We ran r2SCAN on HfPt2Zn in #225 and found that its mean Bader basin volume V_Bader of Hf is 11.9 Å3, its mean Bader basin volume V_Bader of Pt is 20.9 Å3 and its mean Bader basin volume V_Bader of Zn is 11.5 Å3.
We ran r2SCAN on Tl3IrF6 in #71 and found that its mean Bader basin volume V_Bader of Tl is 31.0 Å3, its mean Bader basin volume V_Bader of Ir is 14.1 Å3 and its mean Bader basin volume V_Bader of F is 14.8 Å3.